Calculated properties

DFT-r2SCAN predicts that MgZnO₂ (Pmc21) with 6.25% of the Zn sites occupied by Si (1.3×10²¹ cm⁻³) (chemically ordered alloy, periodic neutral impurities, r2SCAN lattice of the undoped host, spin-orbit coupling neglected) (remark: not checked against measurements) has a dopant scattering potential for electrons (rms matrix element times cell volume, between states 0.74 Å⁻¹ apart and 1.26 eV from the band edge) of 34 eV Å³. DFT-r2SCAN gives cubic diamond (Fd-3m) with 3.12% substitution of C by Sn (dopant density 5.5×10²¹ cm⁻³) (neutral dopants in a periodic supercell, undoped r2SCAN lattice parameters, without SOC) (remark: not checked against measurements) a dopant scattering potential for electrons (rms matrix element times cell volume, between states 1.25 Å⁻¹ apart and 0.34 eV from the band edge) of 36 eV Å³. LAK on r2SCAN geometries gives F-doped anatase TiO₂ (I41/amd) with 1.56% of the O sites substituted (9.1×10²⁰ cm⁻³) (neutral dopants in a periodic supercell, undoped r2SCAN lattice parameters, without SOC) (remark: not checked against measurements) a dopant scattering potential for electrons (rms matrix element times cell volume, between states 0.66 Å⁻¹ apart and 0.12 eV from the band edge) of 5 eV Å³. DFT-r2SCAN predicts that bulk AlN (P63mc) in which boron occupies 2.78% of the aluminum positions (impurity density 1.3×10²¹ cm⁻³) (neutral dopants in a periodic supercell, undoped r2SCAN lattice parameters, without SOC) (remark: not checked against measurements) has a dopant scattering potential for electrons (rms matrix element times cell volume, between states 0.63 Å⁻¹ apart and 0.80 eV from the band edge) of 39 eV Å³. TASK on r2SCAN geometries predicts that ZnO (P63mc) with P on 2.78% of the Zn sites (1.2×10²¹ cm⁻³) (periodic array of neutral dopants, at the undoped r2SCAN lattice, site symmetry m, no spin-orbit coupling) (remark: not checked against measurements; another form is close in energy, and other methods may prefer it) has a dopant scattering potential for electrons (rms matrix element times cell volume, between states 0.60 Å⁻¹ apart and 1.05 eV from the band edge) of 140 eV Å³. DFT-r2SCAN predicts that InGaZnO4 (R3m) with Br on 1.56% of the O sites (7.7×10²⁰ cm⁻³) (crystal with Ga and Zn in separate layers, periodic array of neutral dopants, site beside 1 Ga and 3 Zn, at the undoped r2SCAN lattice, no spin-orbit coupling) (remark: not checked against measurements) has a dopant scattering potential for electrons (rms matrix element times cell volume, between states 0.60 Å⁻¹ apart and 1.09 eV from the band edge) of 4 eV Å³. LAK on r2SCAN geometries gives BP (F-43m) with Te on 1.56% of the P sites (6.7×10²⁰ cm⁻³) (periodic array of neutral dopants, at the undoped r2SCAN lattice, no spin-orbit coupling) (remark: not checked against measurements) a dopant scattering potential for electrons (rms matrix element times cell volume, between states 0.69 Å⁻¹ apart and 0.04 eV from the band edge) of 23 eV Å³. TASK on r2SCAN geometries gives GaAlAs2 (P-4m2) with Se on 6.25% of the As sites (1.4×10²¹ cm⁻³) (ordered alloy, periodic array of neutral dopants, at the undoped r2SCAN lattice, no spin-orbit coupling) (remark: not checked against measurements) a dopant scattering potential for electrons (rms matrix element times cell volume, between states 1.11 Å⁻¹ apart and 0.00 eV from the band edge) of 40 eV Å³. HSE06 on r2SCAN geometries gives Zn₂SnO₄ (P₄₁₂₂), with 6.25% of Zn replaced by Ce (1.5 × 10^21 cm^-3) (uncharged dopants in a regular array, each next to 4 oxygen atoms, r2SCAN lattice as before doping, point symmetry 2 at the dopant, SOC ignored) (remark: not checked against measurements) a dopant scattering potential for electrons (rms matrix element times cell volume, between states 0.81 Å⁻¹ apart and 1.69 eV from the band edge) of 2 eV Å³. DFT-r2SCAN gives InGaZnO₄ (R3m) with [Nb_In] = 7.7×10²⁰ cm⁻³ (6.25% of all In sites) (separate Ga and Zn layers, neutral dopants (periodic supercell), pristine r2SCAN lattice, site symmetry 3m, spin-orbit coupling excluded) (remark: not checked against measurements; another form is close in energy, and other methods may prefer it; its carriers are neither clearly free nor bound) a dopant scattering potential for electrons (rms matrix element times cell volume, between states 0.60 Å⁻¹ apart and 1.09 eV from the band edge) of 53 eV Å³. TASK on r2SCAN geometries gives InAs (F-43m) at a substitutional Sb doping level of 2.8×10²⁰ cm⁻³ (As-site dopant fraction x = 1.56%) (neutral dopants in a periodic supercell, lattice constants fixed at the undoped r2SCAN+rVV10 values, without SOC) (remark: not checked against measurements) a dopant scattering potential for electrons (rms matrix element times cell volume, between states 0.45 Å⁻¹ apart and 1.25 eV from the band edge) of 58 eV Å³. HSE06 on r2SCAN geometries predicts that rutile GeO2 (P42/mnm) with Mo on 4.17% of the Ge sites (1.5×10²¹ cm⁻³) (periodic array of neutral dopants, at the undoped r2SCAN lattice, no spin-orbit coupling) (remark: not checked against measurements) has a dopant scattering potential for electrons (rms matrix element times cell volume, between states 0.73 Å⁻¹ apart and 1.54 eV from the band edge) of 40 eV Å³. LAK on r2SCAN geometries gives GaN:P (P6₃mc) with [P] = 6.1×10²⁰ cm⁻³ (1.39% of N sites) (neutral dopants in a periodic supercell, undoped r2SCAN lattice parameters, without SOC) (remark: not checked against measurements) a dopant scattering potential for electrons (rms matrix element times cell volume, between states 0.40 Å⁻¹ apart and 0.65 eV from the band edge) of 29 eV Å³. LAK on r2SCAN geometries predicts that anatase TiO2 (I41/amd) with H on 3.12% of the O sites (1.8×10²¹ cm⁻³) (periodic array of neutral dopants, at the undoped r2SCAN lattice, no spin-orbit coupling) (remark: not checked against measurements) has a dopant scattering potential for electrons (rms matrix element times cell volume, between states 0.66 Å⁻¹ apart and 0.12 eV from the band edge) of 9 eV Å³. LAK on r2SCAN geometries predicts that Ge (Fd-3m) with Ti on 0.781% of the Ge sites (3.4×10²⁰ cm⁻³) (periodic array of neutral dopants, at the undoped r2SCAN lattice, no spin-orbit coupling, conduction band edge taken at L) (remark: not checked against measurements) has a dopant scattering potential for electrons (rms matrix element times cell volume, between states 0.96 Å⁻¹ apart and 0.02 eV from the band edge) of 83 eV Å³. DFT-r2SCAN gives InGaZnO₄ (R3m) with [Nb_Ga] = 4.9×10²⁰ cm⁻³ (4% of all Ga sites) (Ga and Zn on separate crystal planes, periodically arranged neutral dopants, cell fixed to the undoped r2SCAN one, site point group m, spin-orbit interaction omitted) (remark: not checked against measurements) a dopant scattering potential for electrons (rms matrix element times cell volume, between states 0.50 Å⁻¹ apart and 0.80 eV from the band edge) of 3 eV Å³.